berlinite (aluminum orthophosphate) by r2SCAN+rVV10 → ρ 2.69 g/cm^3, formation energy ΔE_cp relative to the most competing phases -66 meV per atom, cohesive energy 6.00 eV/atom [measured: density 2.62 g/cm³ (berlinite, 298 K)]
Bi2Mg4O9 (P-3c1) by r2SCAN → ρ 6.35 g/cm^3, formation energy ΔE_cp relative to the most competing phases -8 meV per atom, cohesive energy 4.50 eV/atom
YNiRh2B (P4/mmm) by r2SCAN → ρ 8.71 g/cm^3, formation energy ΔE_cp relative to the most competing phases -22 meV per atom, cohesive energy 5.91 eV/atom, density of states at the Fermi energy 0.05 per eV per atom
hexagonal GST147 by r2SCAN → ρ 6.12 g/cm^3, formation energy ΔE_cp relative to the most competing phases 8 meV per atom, cohesive energy 2.61 eV/atom [measured: density 6.503 g/cm³ (trigonal, calculated from lattice parameters)]
Ca2Ag12Al5 (R-3m) by r2SCAN → ρ 7.06 g/cm^3, formation energy ΔE_cp relative to the most competing phases 26 meV per atom, cohesive energy 3.15 eV/atom, density of states at the Fermi energy 0.26 per eV per atom
Nb5 Ni4 P4 (I4/m, #87) by r2SCAN → ρ 7.90 g/cm^3, formation energy ΔE_cp relative to the most competing phases -49 meV per atom, cohesive energy 5.87 eV/atom, density of states at the Fermi energy 0.41 per eV per atom
Mo2FeB2 (P4/mbm) by r2SCAN → ρ 8.50 g/cm^3, formation energy ΔE_cp relative to the most competing phases -32 meV per atom, cohesive energy 6.11 eV/atom, density of states at the Fermi energy 0.38 per eV per atom [measured: density 8.441 g/cm³]
Ba5 Bi2 O2 (P4/mmm, #123) by r2SCAN+rVV10 → ρ 6.19 g/cm^3, formation energy ΔE_cp relative to the most competing phases 42 meV per atom, cohesive energy 4.37 eV/atom